## HfO₂(1̄11) (monoclinic, hydroxylated, 2.3 terminal OH nm⁻² + 2.3 bridging OH nm⁻²), Cl atom (in Cl5W; bonded to W; Cl-W 2.28 Å; one of 2 alike) of reacted WCl6 (split into Cl5W (on Hf and O) and Cl (on Hf)), coverage 0.76 per nm²
r2SCAN ΔSCF on r2SCAN+rVV10 geometries results
remark: not checked against measurements; other products may be lower; less sure, as electrons probably drifted into a level that the hole pulls down
Cl 2p3/2 core-electron binding energy shift (ΔCEBE) relative to Cl bound to W in an isolated WCl₆ molecule: -1.31 eV
core-hole screening part of the Cl 2p3/2 CLS relative to Cl bonded to W in an isolated WCl₆ molecule: -0.95 eV